Computed values

With r2SCAN, we obtain for Li5Mg3Pd5Ge5 (R3m) a calculated band gap of 0.00 eV. Calculations on SrBe2N2 (I4/mcm, tetragonal) with r2SCAN yield a calculated direct gap Eg^dir of 2.46 eV. Calculations on La3LuSb2 (P-4m2, tetragonal) with r2SCAN yield a ρ_calc of 7.17 g/cm³, an energy above the lowest-energy combination of other phases of 77 meV per atom, a cohesive energy of 4.51 eV/atom and a density of states at the Fermi level of 0.85 per eV per atom. With r2SCAN, we obtain for Ir2GaGe3 (Cm, monoclinic) a cell volume per atom of 16.6 Å³ per atom. With r2SCAN, we obtain for Mg2Ir5CuB2 (P4/mbm) an α_sol (flat surface) of 41 %, a quasi-static Q_LSPR (−ε1/ε2) at 300 nm of 0.00, a reflectance (300 nm) of 44 %, a visible light transmittance of a film 10 nm thick of 32 %, a ΔR between polarizations at 300 nm of 2 points and a median-to-maximum ratio of the plasma frequencies along the three principal axes of 0.38. Calculations on ThPa3Co4Sn4 (P-4m2, tetragonal) with r2SCAN yield an enthalpy of formation of -0.39 eV/atom. Calculations on RbGaSe2 (C2/c, monoclinic) (temperature: 300) with r2SCAN yield a highest principal lattice thermal conductivity (LTC) at 300 K from an r2SCAN phonon BTE calculation of 1.47 W m⁻¹ K⁻¹, an isotropic average of the lattice thermal conductivity tensor at 300 K without isotopic disorder (phonon Boltzmann equation, r2SCAN meta-GGA) of 0.67 W m⁻¹ K⁻¹, a four-phonon scattering fraction for heat-carrying modes at 300 K from the Boltzmann transport equation with r2SCAN of 25 % and a MFP below which phonons contribute 50% of κ_lat at 300 K (r²SCAN, BTE) of 3.6 nm. With HSE06, we obtain for CaFeO2 (P-421m) a highest magnetic moment on any atom of 3.36 Bohr magnetons, a saturation magnetization of 0.00 T and an energy gain of the FM state over the most stable alternative spin configuration of -217 meV per magnetic atom. Calculations on MgH2 (R3) with r2SCAN yield an εs of 7.8. Calculations on Sr2AlSbO6 (I4/mmm) with r2SCAN yield a DOS effective mass of electrons mde of 0.34 m0, a smallest principal value of the conduction-band effective mass tensor of 0.34 m0, a maximum directional electron effective mass of 0.35 m0, a splitting between the lowest and next conduction bands at the conduction band minimum of 2.95 eV, a valence-band DOS effective mass of 3.45 m0 and a hole effective mass in the lightest direction of 1.07 m0. Calculations on BaSrBiTaO6 (P21, monoclinic) (temperature: 300, carriers: holes, doping: 19) with AMSET in r²SCAN with spin-orbit coupling yield a μh (AMSET, 300 K) of 18 cm²/Vs and a p-type Seebeck coefficient S (10¹⁹ cm⁻³, 300 K, AMSET) of 316 μV K⁻¹. With r2SCAN, we obtain for ThCoC2 (Amm2) a magnetization M of 0.00 Bohr magnetons per atom.